{"formula": "ordered Mg0.4Hg0.2Zn0.4S", "sg": "R3m", "xc": "DFT (r2SCAN)", "electron effective mass [electron masses]": 0.22}
{"formula": "Fr2AsOF5", "sg": "I4mm", "xc": "r²SCAN+D3(BJ)", "electron effective mass [electron masses]": 0.66}
{"formula": "barium hexafluorosilicate", "sg": "Fm-3m", "xc": "r²SCAN+D3(BJ)", "electron effective mass [electron masses]": 0.63}
{"formula": "lithium gallium tin sulfide LiGaSnS4", "sg": "I-4", "xc": "r²SCAN+SOC", "electron effective mass [electron masses]": 0.42}
{"formula": "MgGe3S2Se2", "sg": "R-3m", "xc": "HISS", "remark": "doubtful", "electron effective mass [electron masses]": 0.27}
{"formula": "SrAc2S2H4", "sg": "I4/mmm", "xc": "DFT (r2SCAN)", "electron effective mass [electron masses]": 0.83}
{"formula": "silver cadmium indium sulfide AgCd2InS4", "sg": "I-42m", "xc": "DFT (LDA)", "electron effective mass [electron masses]": 0.07}
{"formula": "ordered CuScS1.5Te0.5", "sg": "C2", "xc": "HISS", "electron effective mass [electron masses]": 0.45}
{"formula": "ordered Mg0.2Cd0.8Se", "sg": "I-4m2", "xc": "optB86b-vdW", "electron effective mass [electron masses]": 0.08}
{"formula": "potassium gold iodide K3AuI2", "sg": "I4/mmm", "xc": "rev-vdW-DF2", "electron effective mass [electron masses]": 0.63}
{"formula": "SnC2N2Se2", "sg": "P-1", "xc": "rVV10", "electron effective mass [electron masses]": 1.20}
{"formula": "CaBeSi2As4", "sg": "I-4", "xc": "DFT (PBEsol)", "remark": "doubtful", "electron effective mass [electron masses]": 0.25}